crystal; symmetry; system; method; surface energy per unit area [J/m^2]
Y2FeIr5B2; P4/mbm; (311) surface; r²SCAN; 1.97
Al1 F4 Li1; P21/c, monoclinic; (001)-oriented surface; r²SCAN; 0.66
Cr1 N3 W2; Cmcm, orthorhombic; (001)-oriented surface; r²SCAN; 1.87
N2 Si1 Zn1; P-4m2, tetragonal; (001)-oriented surface; r²SCAN; 2.63
Au1 Mo4 Pd3; P4mm, tetragonal; (001)-oriented surface; PBEsol; 1.70
C1 La1 O7 Re1; P21/c, monoclinic; (011)-oriented surface; r²SCAN+rVV10; 0.53
As1 Pt3 Te2; Cmcm, orthorhombic; (100)-oriented surface; r²SCAN; 0.17
TiMo5HTe8; P31; (10-12) surface; r²SCAN; 0.43